{"formula": "Ba2Cu4SnGe3", "sg": "P-4m2", "case": "neutral Ba vacancy, 30-atom cell", "xc": "DFT-PBEsol", "remark": "doubtful: it relaxed to a cell whose proportions differ from the given one's by over 8%", "DOS near EF (about ±0.4 eV) [states/eV per atom]": 0.505}
{"formula": "SnCa2Ba4GeTe8", "sg": "C2/m", "xc": "mBEEF", "remark": "doubtful", "CBM effective mass [m_0]": 0.31}
{"formula": "CuAu2Ta (110) surface", "sg": "P4mm", "case": "t_film = 4.1 Å", "xc": "DFT-HSE06", "vacuum work function [eV]": 4.35}
{"formula": "Al2CaSe4 (100) surface", "sg": "I422", "case": "t_film = 3.7 Å", "xc": "DFT-HSE06", "theoretical direct gap Eg,dir [eV]": 3.800}